the reaction NiCp2* → Ni(Cp)* + (Cp)* on Ni/Si-terminated NiSi(111) precovered with 5.2 Cl per nm², 1.54 nm² cell
functional: rev-vdW-DF2
remark: this method missed its lab check on clean surfaces' barriers; the layer rearranges into a higher form than its reference, and a lower one may exist; the search may have missed a lower arrangement of the layer; DFT didn't follow the whole path
activation barrier from the adsorbed reactant: 1.50 eV

CH₃CH₂C(O)CHCCCH* dissociation to CH₂CH₂C(O)CHCCCH* + H* at the (100) surface of iridium
functional: r2SCAN+rVV10//rev-vdW-DF2
remark: the same calculation in rev-vdW-DF2 missed its lab check
activation barrier from the adsorbed reactant: 0.33 eV

reaction Rh(EtCp)(chd)* → Rh(cyclo[C(CHCH3)CHCHCHCH])(chd)* + H* on Rh(211) precovered with 7.3 CO per nm², 1.78 nm² cell, chd: 1,3-cyclohexadiene
functional: optB88-vdW//rev-vdW-DF2
remark: the same calculation in rev-vdW-DF2 missed its lab check on clean surfaces' barriers
activation barrier from the adsorbed reactant: 0.79 eV
energy of the transition state relative to the gas-phase reactant: -2.04 eV

reaction Ru(acac)2(CO)2* → Ru(acac)(CO)2* + acac* on Al-terminated RuAl(100) precovered with 4.3 C2H5 per nm², 1.61 nm² cell, acac: acetylacetonate
functional: rev-vdW-DF2
remark: this method missed its lab check on clean surfaces' barriers; only an estimate, as no saddle converged
activation barrier from the adsorbed reactant: 0.62 eV